Calculations on LiPt7 (space group Fm-3m) with DFT-r2SCAN yield a mean Bader basin volume (Li) of 3.0 Å³ and a mean Bader basin volume (Pt) of 16.5 Å³.